When GeSi7C8 (R3m) (+1.6% isotropic strain within the (0001) plane) is calculated with PBEsol+D3(BJ), the computed minimum direct energy gap is 2.675 eV.